Computed values

NaCrO$_2$ in C2/m, +3.38% shear strain between [010] and [001] by r2SCAN meta-GGA -> largest spin moment on one atom 2.827 μB, energy relative to the unstrained cell 2.514 meV/atom, shear stress 2.348 GPa
paraelectric hexagonal YMnO$_3$, +1% biaxial strain in the (10-10) plane by GGA-PBE -> largest spin moment on one atom 3.590 μB [measured: unstrained YMnO3 (hexagonal P6_3cm, P63cm): ordered moment 3 μB (for Mn, approximate value, below Neel temperature, neutron diffraction)]
HfVO$_4$ in P2$_1$, spins ferromagnetic by HSE06 hybrid DFT -> largest spin moment on one atom 1.023 μB
LaNi$_4$Al$_8$ in I4/mmm by GGA-PBE -> largest spin moment on one atom 0.000 μB
VIr$_2$O$_6$ in P4$_2$/mnm by PBE+U -> largest spin moment on one atom 1.300 μB
CdMnS$_2$ in Cm, +1.6% uniaxial strain along [100] by GGA-PBEsol -> largest spin moment on one atom 4.271 μB, energy relative to the unstrained cell 0.823 meV/atom, uniaxial stress, positive in tension 0.765 GPa
YMn2NbO6 in P2_1/c by PBE+U -> largest spin moment on one atom 4.590 μB
ordered MnSe$_{0.5}$Te$_{0.5}$ in Cm, +2% biaxial strain in the (010) plane by HSEsol -> largest spin moment on one atom 4.396 μB
CuIn$_2$Al$_3$O$_8$ in Cm, -0.8% biaxial strain in the (001) plane by GGA-PBE -> largest spin moment on one atom 0.080 μB, energy relative to the unstrained cell 1.108 meV/atom, mean in-plane stress, positive in tension -1.937 GPa
NaCoMn$_2$O$_6$ in C2/m by r2SCAN meta-GGA -> largest spin moment on one atom 2.940 μB
RbCoSiO$_4$ in Pnma by PBE+U -> largest spin moment on one atom 3.050 μB
ZrMn$_6$Sn$_4$Ge$_2$ in P6/mmm by GGA-PBE -> largest spin moment on one atom 2.310 μB